r²SCAN gives Ti4Mo13Re3S32 (space group R3m) a maximum local magnetic moment of 0.71 μB, a saturation magnetic polarisation J_s of 0.04 T and an energy advantage of parallel spin alignment over the best alternative arrangement of 1 meV per magnetic atom.
r²SCAN predicts that AlMn2Zn (space group P4/mmm, no. 123) has a maximum local magnetic moment of 3.33 μB, a saturation magnetic polarisation J_s of 0.00 T, a modulus of the electron spin polarization P(E_F) of 0.00 % and an energy advantage of parallel spin alignment over the best alternative arrangement of -31 meV per magnetic atom.
r²SCAN gives CP2V4 (space group P-62m, no. 189) an average volume per atom of 11.7 Å³ per atom.
r²SCAN gives GeSiTi (space group Cmcm, no. 63) a net spin moment of 0.00 μ_B/atom.
r2SCAN+rVV10 gives the (10-17) surface of In2Sb2Te3 (space group R-3m) a surface energy per unit area of 0.48 J/m².
r2SCAN+rVV10 predicts that TlCu2Se2 (space group I4/mmm) has a volumetric mass density of 7.85 g/cm³, an energy above the convex hull of competing phases of -49 meV per atom, a cohesive energy (E_coh) of 3.51 eV per atom and a density of states at the Fermi level of 0.43 per eV per atom.
r2SCAN+rVV10 gives BaMgSe6Sn2 (space group P21/c, no. 14) a formation energy of -1.03 eV per atom.
r2SCAN+U gives Bi3V16O32 (space group P1) (remark: the magnetic order is undecided) a net spin moment of 0.45 μ_B/atom.
r²SCAN predicts that NaBeNi4Al6O18 (space group P21/m) has an average volume per atom of 9.0 Å³ per atom.
HSE gives CaPrCdSbO6 (space group Pc) (remark: 4f levels left out) a theoretical band gap of 4.03 eV.
r²SCAN gives Ag2O4ScY (space group R-3m, no. 166) an average volume per atom of 14.4 Å³ per atom.
r2SCAN+rVV10 predicts that AlPtSe4Tl (space group P-1, no. 2) (spin polarization neglected) has a volumetric mass density of 6.92 g/cm³, a cohesive energy (E_coh) of 3.82 eV per atom and a density of states at the Fermi level of 0.037 per eV per atom.
r2SCAN+rVV10 gives As4HgZn (space group P41, no. 76) a volumetric mass density of 6.31 g/cm³, an energy above the convex hull of competing phases of 42 meV per atom and a cohesive energy (E_coh) of 2.50 eV per atom.
r2SCAN+rVV10 predicts that As3Co2Ta (space group Pmn21, no. 31) (remark: the magnetic order is undecided) has a net spin moment of 0.07 μ_B/atom.
r²SCAN gives O6SnSr2W (space group P21, no. 4) a volumetric mass density of 6.18 g/cm³, an energy above the convex hull of competing phases of 72 meV per atom and a cohesive energy (E_coh) of 5.79 eV per atom.
r2SCAN+rVV10 gives Se7Sn3 (space group P-3m1, no. 164) a theoretical direct gap E_g^dir of 1.07 eV.
r2SCAN+rVV10 gives barium tantalum oxynitride (BaTaO2N) (space group Pmc21, no. 26) an average volume per atom of 13.9 Å³ per atom.
r²SCAN gives Au6CaO12Sr8 (space group P-421c, no. 114) an average volume per atom of 18.7 Å³ per atom.
r2SCAN+rVV10 gives Ni2Sb2Te5 (space group C2/m, no. 12) a volumetric mass density of 7.24 g/cm³, an energy above the convex hull of competing phases of 82 meV per atom, a cohesive energy (E_coh) of 3.23 eV per atom and a density of states at the Fermi level of 0.53 per eV per atom.
r2SCAN+U predicts that NiGaF5 (space group C2221) has an average volume per atom of 11.0 Å³ per atom.
r2SCAN+U gives O4SnV (space group Cmmm, no. 65) a volumetric mass density of 5.91 g/cm³ and an energy above the convex hull of competing phases of 27 meV per atom.
r²SCAN predicts that CoFeMn(110) surface (space group I4mm, no. 107) has a WF of 4.61 eV.
r²SCAN predicts that In5O4Sc (space group R-3m, no. 166) has a volumetric mass density of 6.43 g/cm³, an energy above the convex hull of competing phases of 53 meV per atom, a cohesive energy (E_coh) of 4.42 eV per atom and a density of states at the Fermi level of 0.16 per eV per atom.
r²SCAN predicts that HfMn3N5Sr (space group Pmmn, no. 59) has an average volume per atom of 12.9 Å³ per atom.